{"compound": "rhombohedral Al2Zr5C3", "space_group": "R-3m", "method": "PET-OMat-S (machine-learned potential)", "lowest ω_opt(Γ) (< 0 if imaginary) [1/cm]": 56.79}
{"compound": "trigonal ZnPb2S2Se", "space_group": "P3m1", "method": "PET-OMAD-S (machine-learned potential)", "lowest ω_opt(Γ) (< 0 if imaginary) [1/cm]": 40.06}